* C15 CaAl2 (Fd-3m), neutral Al vacancy, 24-atom cell, Ca-rich: PBE+D3(BJ) (remark: doubtful: it includes the strain energy of another functional's geometry) E_f 1.11 eV
* Zn4GeSiO8 (I-4), neutral Zn vacancy, 28-atom cell, from the pure elements: MACE-MPA-0 (machine-learned potential) E_f 5.68 eV
* 3C-SiC (F-43m), neutral Si vacancy, 54-atom cell, C-rich: PET-OMAD-S+D3(BJ) (machine-learned potential) E_f 8.00 eV
* WGeSi (Fmm2), neutral V_Ge center (next to 2 Ge, 3 Si and 5 W), 27-atom cell, from the pure elements: DFT (LDA) (remark: doubtful: it includes the strain energy of another functional's geometry) E_f 2.13 eV
* HT-lithium cobalt oxide, neutral V_O center, 28-atom cell, from the pure elements: DFT-PBEsol E_f 3.36 eV
* ordered Hf₀.₇₅Zr₀.₂₅S₁.₅Se₀.₅ (Cm), neutral S_Se center (site 2 of 2), 24-atom cell, from the pure elements: PET-MAD-S 1.6+D3(BJ) (machine-learned potential) E_f -0.54 eV
* tantalum tungsten molybdenum selenide (TaW₂MoSe₈) (Pmm2), neutral V_W center (site 2 of 2), 24-atom cell, from the pure elements: DFT-PBE (remark: doubtful: it includes the strain energy of another functional's geometry) E_f 4.22 eV
* ordered Ge₀.₅Si₀.₅O₂ (P4̄2₁m), neutral Hᵢ center, 24-atom cell, from the pure elements: MACE-MPA-0 (machine-learned potential) E_f 0.86 eV
* strontium silver arsenide (SrAgAs) (P6₃/mmc), neutral Fᵢ center, 24-atom cell, from the pure elements: DFT-r2SCAN E_f -3.73 eV
* boron nitride (BN) (I4̄m2), neutral B_N center, under -2% of biaxial strain in the (001) plane, 32-atom cell, N-rich: DFT-PBE E_f 10.17 eV
* GeSi₂N₄ (P2₁/m), neutral V_Ge center, 28-atom cell, from the pure elements: PBE+D3(BJ) (remark: doubtful: it includes the strain energy of another functional's geometry) E_f 8.67 eV
* gallium aluminum phosphide (GaAl₅P₆) (Cm), neutral V_Al center (site 2 of 5), 36-atom cell, from the pure elements: DFT (LDA) (remark: doubtful: it includes the strain energy of another functional's geometry) E_f 5.37 eV